Calculated properties

r2SCAN run on trigonal SrVTeO6 (P-31c), temp. 600 K finished: median free path (heat carriers) = 8.5 nm, median speed (heat carriers) = 3.0 km/s, median lifetime (heat carriers) = 3.0 ps
r2SCAN run on monoclinic Mg3PdO2(BO3)2 (C2/m), temp. 600 K finished: median speed (heat carriers along the best direction) = 3.3 km/s, median lifetime (heat carriers along the best direction) = 3.9 ps